Calculations on CaAu2 in Imma with r2SCAN (remark: not checked against measurements) yield a share of the Fermi surface area (open sheets) of 94 % and a share of the Fermi surface area (closed electron pockets) of 5 %.